Calculated properties

According to DFT-r2SCAN, Mg(Al) (next to 3 C) in rhombohedral Al8C3N4 (No. 166) (1 in every 24 substituted) has a DOS near EF (about ±0.4 eV) of 0.124 states/eV per atom.

According to WC, Ag(Cu) in tetragonal La2CoCuC (No. 123) (1 in every 6 substituted) has a DOS near EF (about ±0.4 eV) of 0.634 states/eV per atom.

At the DFT-PBEsol level, TaNbVW9 (Imm2) shows a DOS near EF (about ±0.4 eV) of 0.431 states/eV per atom, a G_VRH of 130.5 GPa, a Young's modulus (Voigt–Reuss–Hill average) of 340.8 GPa, a frequency of the highest optical mode at Γ in the computed cell of 276.0 cm^-1, an energy relative to the composition-weighted average of NbV2W9 and Ta2NbW9 in their Immm forms of 3.801 meV per atom and a νH of 0.305.

At the DFT-PBEsol level, rhombohedral La2Co2Si (No. 166) shows a DOS near EF (about ±0.4 eV) of 1.052 states/eV per atom.

According to DFT-HSE06, a neutral Zr-on-Bi antisite in Hf3Zr3VBi2 (P31m) (27-atom cell) (remark: doubtful: the average over energy may be far from the value at the Fermi level itself, and can even change the other way) has a DOS near EF (about ±0.4 eV) of 0.655 states/eV per atom.

According to DFT-PBEsol, Cu(Ni) (next to 2 Si and 6 V) in trigonal V2CoNi2Si4 (No. 156) (1 in every 8 substituted) has a DOS near EF (about ±0.4 eV) of 0.671 states/eV per atom, a spin polarization P close to the Fermi level of -3.18 %, a total spin magnetic moment of the cell of 1.309 Bohr magnetons and a maximum site-projected spin moment of 0.638 Bohr magnetons.

According to DFT-r2SCAN, Zr(In) in D019 Ti3In (25% Zr doping) has a DOS near EF (about ±0.4 eV) of 1.108 states/eV per atom.

At the DFT-PBEsol level, neutral V(C) (next to 4 Si) in monoclinic SnSi4C (No. 8) (calculated in a cell of 36 atoms) shows a DOS near EF (about ±0.4 eV) of 0.211 states/eV per atom.

According to DFT-r2SCAN, Co2Pd5AuNi6 (C2) has a DOS near EF (about ±0.4 eV) of 0.949 states/eV per atom, a spin polarization P close to the Fermi level of -72.61 % and a maximum site-projected spin moment of 2.154 Bohr magnetons.

At the r2SCAN+SOC level, neutral Sc(Pd) (4-fold site) in orthorhombic Sc2HfPd3Ge3 (No. 38) (calculated in a cell of 36 atoms) shows a DOS near EF (about ±0.4 eV) of 0.481 states/eV per atom.

At the DFT-HSE06 level, neutral V(N) (site 4 of 4) in tetragonal Zr8CN7 (No. 123) (calculated in a cell of 32 atoms) shows a DOS near EF (about ±0.4 eV) of 0.274 states/eV per atom.

At the DFT-r2SCAN level, orthorhombic Sc5ZrRh6 (No. 65) shows a DOS near EF (about ±0.4 eV) of 0.474 states/eV per atom.

According to DFT-r2SCAN, neutral V(Si) (next to 3 Si and 1 Sn) in rhombohedral Sn4GeSi3 (No. 160) (calculated in a cell of 32 atoms) (remark: doubtful: the average over energy may be far from the value at the Fermi level itself, and can even change the other way) has a DOS near EF (about ±0.4 eV) of 0.238 states/eV per atom.

At the HISS level, W(Hf) in cubic HfFe4Al (No. 216) (1 in every 4 substituted) shows a DOS near EF (about ±0.4 eV) of 0.463 states/eV per atom, a spin polarization P close to the Fermi level of -30.03 %, a total spin magnetic moment of the cell of 38.82 Bohr magnetons and a maximum site-projected spin moment of 2.951 Bohr magnetons.

At the DFT-r2SCAN level, Cr(Mo) in hexagonal TaWMoP3 (No. 187) (1 in every 6 substituted) shows a DOS near EF (about ±0.4 eV) of 0.427 states/eV per atom.

According to DFT-PBEsol, hexagonal Co2Al5 (No. 194) has a DOS near EF (about ±0.4 eV) of 0.285 states/eV per atom.

According to DFT-PBEsol, neutral Ir(i) in orthorhombic Sr2IrGe (No. 38) (calculated in a cell of 32 atoms) has a DOS near EF (about ±0.4 eV) of 0.605 states/eV per atom.

At the HSEsol level, CrCuAl2 (P4/mmm) shows a DOS near EF (about ±0.4 eV) of 0.305 states/eV per atom, a spin polarization P close to the Fermi level of 10.32 % and a maximum site-projected spin moment of 3.311 Bohr magnetons.

According to DFT-r2SCAN, tetragonal V4Cr3Ir (No. 123) has a DOS near EF (about ±0.4 eV) of 0.567 states/eV per atom.

According to r2SCAN-L, Al(Ga) (5-fold site) in tetragonal Ca2Ir4ZnGa3 (No. 115) (6.67% Al doping) has a DOS near EF (about ±0.4 eV) of 0.389 states/eV per atom.

At the DFT-PBEsol level, neutral Ni(Pt) in cubic ZrPtNi4 (No. 216) (calculated in a cell of 24 atoms) shows a DOS near EF (about ±0.4 eV) of 1.223 states/eV per atom.

According to BEEF-vdW, Cu substituting for Fe (site 2 of 5) in Fe7CoB4 (Amm2) (1 in 21) has a DOS near EF (about ±0.4 eV) of 0.737 states/eV per atom, a spin polarization P close to the Fermi level of -28.74 %, a total spin magnetic moment of the cell of 42.59 Bohr magnetons and a maximum site-projected spin moment of 2.213 Bohr magnetons.

According to DFT-r2SCAN, neutral V(N) (next to 3 Hf and 3 Y) in trigonal Y2HfN3 (No. 164) (calculated in a cell of 24 atoms) has a DOS near EF (about ±0.4 eV) of 0.222 states/eV per atom.

At the rVV10 level, neutral W(i) in hexagonal V2WMoS8 (No. 187) (calculated in a cell of 36 atoms) shows a DOS near EF (about ±0.4 eV) of 0.347 states/eV per atom, a spin polarization P close to the Fermi level of -13.03 %, a total spin magnetic moment of the cell of 2.33 Bohr magnetons and a maximum site-projected spin moment of 0.707 Bohr magnetons.

At the r2SCAN+SOC level, a neutral Ag vacancy in Zr2Pd2Ag2InAl (P-4m2) (32-atom cell) shows a DOS near EF (about ±0.4 eV) of 0.443 states/eV per atom.

At the DFT-HSE06 level, Y(Sc) in tetragonal Sc2Pd8Te (No. 123) (1 in every 6 substituted) shows a DOS near EF (about ±0.4 eV) of 0.213 states/eV per atom.

At the r2SCAN+rVV10 level, Pd substituting for Ag (site 1 of 4) in Ba3Ag8 (Immm) (1 in 24) shows a DOS near EF (about ±0.4 eV) of 0.372 states/eV per atom.

According to OFR2, AuCu3-type YbPd3 has a DOS near EF (about ±0.4 eV) of 0.778 states/eV per atom.

According to DFT-HSE06, a neutral Na-on-Ta antisite (site 1 of 2) in NaSr2Ta3O9 (P-3m1) (45-atom cell) (remark: doubtful: the average over energy may be far from the value at the Fermi level itself, and can even change the other way) has a DOS near EF (about ±0.4 eV) of 0.117 states/eV per atom.

According to AM05, Na(Ni) (14-fold site) in rhombohedral Ti3Ni4 (No. 148) (1 in every 16 substituted) has a DOS near EF (about ±0.4 eV) of 0.980 states/eV per atom.

According to r2SCAN+SOC, trigonal Y3NiIn2Ga3 (No. 157) has a DOS near EF (about ±0.4 eV) of 0.368 states/eV per atom.

According to optB86b-vdW, Ta(W) (site 2 of 2) in orthorhombic TiW2NbO8 (No. 25) (1 in every 4 substituted) has a DOS near EF (about ±0.4 eV) of 0.445 states/eV per atom.